- Mo2ScNaO8 in P-3m1, no. 164: r²SCAN electronic permittivity by r2SCAN 3.33
- In2ZnTe4 in I-4, no. 82: r²SCAN electronic permittivity by r2SCAN 8.74
- HgCa2AsP in Cmc2_1, no. 36: r²SCAN electronic permittivity by r2SCAN 10.32
- LuBa2SbO6 in Fm-3m, no. 225: r²SCAN electronic permittivity by r2SCAN 4.01
- Sn4Pb2K3H3 in P31m, no. 157: r²SCAN electronic permittivity by r2SCAN 12.46
- CdZnGe2O6 in P21/c: r²SCAN electronic permittivity by r2SCAN 3.72
- HgLiAs2O6 in R-3, no. 148: r²SCAN electronic permittivity by r2SCAN 3.70
- Cs2GeCl4 in Pnma, no. 62: r²SCAN electronic permittivity by r2SCAN 3.09
- GaNaTe2 in I-42d, no. 122: r²SCAN electronic permittivity by r2SCAN 6.15
- TaLiS3 in R3c, no. 161: r²SCAN electronic permittivity by r2SCAN 11.60
- AlInCdTe4 in I-4, no. 82: r²SCAN electronic permittivity by r2SCAN 7.91
- YSeCl in Pmmn: r²SCAN electronic permittivity by r2SCAN 4.48
- delafossite CuBO2: r²SCAN electronic permittivity by r2SCAN 7.76
- GaSbP2O8 in C2, no. 5: r²SCAN electronic permittivity by r2SCAN 2.75
- LiTi2P3O12 in R-3c, no. 167: r²SCAN electronic permittivity by r2SCAN 3.58
- AgGaSiTe4 in I-4: r²SCAN electronic permittivity by r2SCAN 8.94
- YLiS2 in R-3m, no. 166: r²SCAN electronic permittivity by r2SCAN 5.36
- TaLiCs2S4 in Fddd, no. 70: r²SCAN electronic permittivity by r2SCAN 3.27
- Cs2SiAsP in C2/m: r²SCAN electronic permittivity by r2SCAN 5.44
- Cu3NbTeSe3 in R3m: r²SCAN electronic permittivity by r2SCAN 7.46
- Sb2O3 in Pccn: r²SCAN electronic permittivity by r2SCAN 4.78
- MgP4 in P21/c: r²SCAN electronic permittivity by r2SCAN 9.14
- Na2TaVO6 in R3: r²SCAN electronic permittivity by r2SCAN 5.25
- CdSnSiS4 in I-4: r²SCAN electronic permittivity by r2SCAN 8.13
- TiSrBaO4 in I4mm, no. 107: r²SCAN electronic permittivity by r2SCAN 4.67
- BaPoB2O6 in R-3, no. 148: r²SCAN electronic permittivity by r2SCAN 3.60
- AlOI in Pmmn, no. 59: r²SCAN electronic permittivity by r2SCAN 4.18
- TlLaSnCl6 in P3: r²SCAN electronic permittivity by r2SCAN 4.36
- CsBrCl2 in R-3m, no. 166: r²SCAN electronic permittivity by r2SCAN 3.31
- Sr2NaSbO in P4/mmm, no. 123: r²SCAN electronic permittivity by r2SCAN 6.84
- chalcopyrite ZnSiAs2: r²SCAN electronic permittivity by r2SCAN 11.02; vs lab value: electronic permittivity 10.475 (along c)
- AgSCN in R3m, no. 160: r²SCAN electronic permittivity by r2SCAN 3.36